{"compound": "the reaction HBr* + O* → OH* + Br* on Mo(110)", "method": "RPBE//rev-vdW-DF2", "energy barrier measured from the isolated adsorbed reactants [eV]": 0.07}
{"compound": "aqueous Si-N bond scission in Si(NH2)3-N(SiH3)2 (a cluster representing silicon nitride) by HF in the presence of H3O⁺", "system": "3 additional explicit water molecules, 1 M preassociated etchant, associative pathway", "method": "PBE0-D3(BJ)/SMD//B3LYP-D4", "remark": "this method missed its lab check", "ΔG(INT4) vs. separated reactants (adduct, 25 °C) [kJ mol⁻¹]": -151.3, "G_rel of the fifth TS (2 H transfers) at 25 °C, referenced to the free reactants [kJ mol⁻¹]": -75.4, "relative free energy ΔG of the adduct IM5 at 25 °C (separated reactants taken as zero) [kJ mol⁻¹]": -87.5, "ΔG(TS6, Si–N cleavage) vs. separated reactants at 25 °C [kJ mol⁻¹]": -77.6, "free energy of the product complex with respect to the isolated reactants at 25 °C [kJ mol⁻¹]": -179.5}
{"compound": "a-Si3N4 with 4.3 NH2/nm² and 4.3 NH/nm²", "system": "reaction [C6H4N3]* + MoO2Cl2 → Cl* + [C6H4N3]MoO2Cl at a full inhibitor layer of benzotriazole (bound by benzotriazole + NH2* → C6H4N3* + NH3; 3.4 per nm²), A = 1.16 nm² per cell", "method": "optB88-vdW//r²SCAN+rVV10", "remark": "not checked against measurements; an unconfirmed saddle; its edge-sharing tetrahedra may be unusually reactive; one patch of a glass that a learned potential made; the slab has a lower form", "TS energy relative to separated reactants [eV]": 0.60, "activation energy Ea referenced to the adsorbed state [eV]": 1.47}
{"compound": "dissociation of adsorbed BI into adsorbed B and I on Cu(111)", "method": "RPBE//rev-vdW-DF2", "remark": "not checked against measurements", "reaction energy with each species adsorbed separately [eV]": 0.63}
{"compound": "gas-phase reaction Si(CH3)3(OH) → Si(CH2)(CH3)2(OH) + H", "method": "a collision-limit estimate on CCSD(T)//PBE0-D3(BJ) with Lindemann falloff", "remark": "not checked against measurements", "log10 of the upper limit to the rate constant in s⁻¹ at 300 °C in 100 Pa of N2": -21.2}
{"compound": "V_O with added H near the a-SiO2/a-InGaZnO4 interface (model 2)", "system": "z = 5.7 Å into amorphous SiO2, with z = 0 at interface 2", "method": "r²SCAN", "remark": "one site in one model; the passivant doesn't stay bonded at the defect; binding against interstitial H probably comes from the glass's unlike sites, not an attraction; its depth differs with its charge; not checked against measurements", "binding energy relative to interstitial H 5.0 Å into amorphous SiO2, bound positive, midgap Fermi level of amorphous InGaZnO4 [eV]": 0.33}
{"compound": "amorphous HfO2 with 6.7 OH per 100 Å² of surface", "system": "reaction O-H* + Hf(NMe2)4 → O-Hf(NMe2)3* + HNMe2 (Hf(NMe2)4 = tetrakis(dimethylamido)hafnium) at a full inhibitor layer of acetylacetone (enol) (bound by Hacac + OH* → C5H7O2* + H2O; 3.3 per nm²), 1.19 nm² surface unit cell, gas-phase pressure of 10 Pa", "method": "transition-state theory on r²SCAN+rVV10", "remark": "not checked against measurements; a surface atom is drawn up, over an unknown barrier; from a constrained structure, not a true saddle; one patch of a glass that a learned potential made; the top may be a constrained point on the way into the layer; the true top may be higher; with estimated vibrations", "log10 of the site-normalised net rate (s⁻¹) at 150 °C, parallel reactions not considered": -23.4, "log10 of the site-normalised net rate (s⁻¹) at 250 °C, parallel reactions not considered": -20.0, "log10 of the site-normalised net rate (s⁻¹) at 350 °C, parallel reactions not considered": -17.6}
{"compound": "unpassivated, adsorbate-free Si(001) surface, 2×1", "system": "reaction NH3(g) → NH2* + H* (dissociative adsorption) at neighbouring atoms of two dimers in one row (bare Ge and bare Ge), A = 2.36 nm² per surface cell", "method": "r²SCAN+rVV10", "remark": "this method missed its lab check on barriers; a state with two lone dangling bonds may have a lower, spin-polarized form; the adsorbed state is at another site", "Ea (relative to the adsorbed state) [eV]": 1.64}
{"compound": "the gas-phase dissociative ionization e⁻ + Ga(NCO)2 → Ga(NCO)⁺ + NCO + 2 e⁻", "method": "CCSD(T)//ωB97X-D3(BJ)", "remark": "not checked against measurements", "thermochemical onset at 0 K [eV]": 11.92}
{"compound": "amorphous In-Ga-Zn-O (In:Ga:Zn = 1:3:2)", "system": "O atom (bonded to 1 In and 2 Ga; 3.90 Å from the defect) at interstitial H (charge -1; as a hydroxyl; nearest metals Ga at 2.4 Å, Ga at 2.5 Å, Ga at 2.5 Å, Ga at 2.7 Å and In at 3.3 Å)", "method": "r²SCAN", "remark": "not checked against measurements; a learned potential made the glass; it may ionize in a larger cell; metals trap two of the electrons, and in HSE06 such forms are almost never as stable as charge +1; without the cell's charged background, about 0.2 eV higher per unit of positive charge; with the core hole its sign may differ", "initial-state contribution to the O 1s binding energy shift from the average over O atoms in the defect-free film [eV]": -0.30, "change in the atom's initial-state O 1s binding energy on introducing the defect [eV]": -0.28}
{"compound": "Rh2Si", "space_group": "Pnma, orthorhombic", "system": "rhodium on the silicon site (Rh_{Si})", "method": "RPBE + defect scattering theory", "remark": "not checked against measurements", "Tr(Δρ0)/(3c) (c → 0) [μΩ cm per at.%]": 56.9}
{"compound": "diamond cubic elemental silicon", "space_group": "Fd-3m, cubic", "system": "zinc-boron pair (Zn_{Si}–B_{Si}), charge 0, spin 1/2, about Cs symmetry, nucleus: Si with 4 Si at 2.36 to 2.37 Å, 3.81 Å from the atom with the most spin, mean of 2 alike, the higher in isotropic coupling's size of 2 such", "method": "DD-PBE0 on HSE06 geometries", "remark": "the ground state is unsure; probably depends on the cell's size", "∫(ρ↑ − ρ↓) dV over the atom's Voronoi cell [electrons]": 0.027}